We ran optB88-vdW on Nb1 S1 Se1 [P63mc] and found that its atomic volume is 22 Å³ per atom. When As1 Ga4 P3 [P-4m2] is calculated with r²SCAN, the atomic volume is 21 Å³ per atom.